Computed values

r2SCAN meta-GGA run on cubic F6K2MnV [No. 225] finished: maximum atomic magnetic moment μ_max = 4.19 μ_B, volume magnetization μ0M = 0.16 T, lowest energy among non-FM spin configurations, referenced to FM = -13 meV per magnetic atom
r2SCAN meta-GGA run on orthorhombic BCdCsSe3 [No. 39] finished: magnetic moment = 0.00 μB per atom
GGA-PBE run on cubic Cs3F6La [No. 225] finished: magnetic moment = 0.00 μB per atom
a test of r2SCAN's magnetic order (no splitting calculated) run on tetragonal BaCu2F2O2 [No. 80] finished: HSE06-calculated average altermagnetic (AM) splitting of opposite-spin bands = 0.000 eV
r2SCAN meta-GGA run on hexagonal AuBiGd [No. 194] finished: V/N = 26.6 Å^3/atom
GGA-PBE run on FeNb2O6 [P42/mnm] finished: maximum atomic magnetic moment μ_max = 3.37 μ_B, volume magnetization μ0M = 0.00 T, lowest energy among non-FM spin configurations, referenced to FM = -3 meV per magnetic atom [experimental value: FeNb2O6 (Pbcn): ordered moment 3.87 μB (for Fe, 4.2 K)]
r2SCAN+rVV10 run on Hg3GaBr4 [P-1] finished: calculated energy band gap = 0.64 eV
GGA-PBE run on Re4Pt5Pb [Cmmm] finished: magnetic moment = 0.00 μB per atom
r2SCAN meta-GGA run on tetragonal Ru4SiTaTi2 [No. 123] finished: elastic shear modulus = 125 GPa, tensile modulus = 321 GPa
r2SCAN meta-GGA run on GeReF8 [C2221] finished: magnetic moment = 0.00 μB per atom
HSEsol run on tetragonal Ba2FLuO3 [No. 129] finished: calculated smallest valence-to-conduction band separation at the same k-point = 4.88 eV, ρ_calc = 6.88 g/cm3, formation energy with respect to competing phases = 28 meV atom⁻¹
HSEsol run on rhombohedral Se2TlY [No. 166] finished: V/N = 28.0 Å^3/atom